First-principles data

Calculations on a sheet of In2SeS [R3m] (2 layers) with PBEsol+D3(BJ) (remark: doubtful) yield an ionisation energy of 6.04 eV. Calculations on monoclinic ordered CdS0.25Se0.75 [Cm, No. 8] with SevenNet-l3i5 (machine-learned potential) yield a volume of 29.0 Å3/atom.